Within detailed balance with unit sticking on optB88-vdW//rev-vdW-DF2, the CH<sub>3</sub>OH/Mo(111) adsorption system (remark: the same calculation in rev-vdW-DF2 missed its lab check on binding energies) is found to have a log10 of the rate constant for desorption in s⁻¹ at 200 °C of 6.6, a log10 of the rate constant for desorption in s⁻¹ at 300 °C of 8.2 and a log10 of the rate constant for desorption in s⁻¹ at 400 °C of 9.2.
CH3Cl adsorbed on Ru(0001) was studied in detailed balance with unit sticking on rev-vdW-DF2 (remark: this method missed its lab check on binding energies), where its log10 of the rate constant for desorption in s⁻¹ at 200 °C equals 8.7, its log10 of the rate constant for desorption in s⁻¹ at 300 °C equals 9.8 and its log10 of the rate constant for desorption in s⁻¹ at 400 °C equals 10.5.